DFT results

When trigonal AlGeTe3 [P-31m] is calculated with r2SCAN+rVV10, the ρ is 5.37 g/cm³, the energy relative to the most stable decomposition products is -2 meV per atom and the cohesive energy is 3.36 eV atom⁻¹. We ran r2SCAN meta-GGA on orthorhombic Nd2CuSn6 [Cmmm] and found that its ρ is 7.58 g/cm³, its energy relative to the most stable decomposition products is 12 meV per atom and its density of states at the Fermi level is 0.26 per eV per atom. When monoclinic LiGdMo2O8 [P2/c] is calculated with r2SCAN meta-GGA, the ρ is 5.45 g/cm³, the energy relative to the most stable decomposition products is 20 meV per atom and the cohesive energy is 5.87 eV atom⁻¹. In experiments on LiGdMo2O8 (scheelite, I41/a), the density is 5.25 g/cm³ (single crystal, X-ray). When triclinic LiGeSbTe3 [P1] is calculated with r2SCAN+rVV10, the ρ is 5.71 g/cm³, the energy relative to the most stable decomposition products is 24 meV per atom and the cohesive energy is 3.00 eV atom⁻¹. We ran r2SCAN+rVV10 on tetragonal Ta5As4 [I4/m] and found that its ρ is 12.13 g/cm³, its energy relative to the most stable decomposition products is 0 meV per atom, its cohesive energy is 6.60 eV atom⁻¹ and its density of states at the Fermi level is 0.29 per eV per atom. We ran r2SCAN+rVV10 on orthorhombic NbNiSi [Pnma] and found that its ρ is 7.47 g/cm³, its energy relative to the most stable decomposition products is -47 meV per atom, its cohesive energy is 6.27 eV atom⁻¹ and its density of states at the Fermi level is 0.60 per eV per atom. We ran r2SCAN meta-GGA on orthorhombic MgCoAl2 [Cmcm] and found that its ρ is 3.69 g/cm³, its energy relative to the most stable decomposition products is 145 meV per atom, its cohesive energy is 3.59 eV atom⁻¹ and its density of states at the Fermi level is 0.50 per eV per atom. We ran r2SCAN meta-GGA on monoclinic LiSrGaN2 [C2/m] and found that its ρ is 4.93 g/cm³, its energy relative to the most stable decomposition products is -13 meV per atom and its cohesive energy is 3.91 eV atom⁻¹. In experiments on LiSrGaN2 (monoclinic), the density is 4.914 g/cm³ (173 K, calculated from X-ray cell). When monoclinic Ag2HgGeTe2S2 [C2] is calculated with r2SCAN+rVV10, the ρ is 6.34 g/cm³, the energy relative to the most stable decomposition products is 47 meV per atom and the cohesive energy is 2.96 eV atom⁻¹. We ran vdW-DF3-opt2 on Y3C [R-3m] and found that its ρ is 4.66 g/cm³ and its density of states at the Fermi level is 1.099 per eV per atom. We ran r2SCAN+rVV10 on tetragonal Zr5TaSi4 [P4/m] and found that its ρ is 6.89 g/cm³, its energy relative to the most stable decomposition products is 7 meV per atom, its cohesive energy is 6.67 eV atom⁻¹ and its density of states at the Fermi level is 0.57 per eV per atom. When orthorhombic Ho6Pd2In [Immm] is calculated with r2SCAN meta-GGA, the ρ is 9.31 g/cm³, the energy relative to the most stable decomposition products is 8 meV per atom and the density of states at the Fermi level is 0.65 per eV per atom.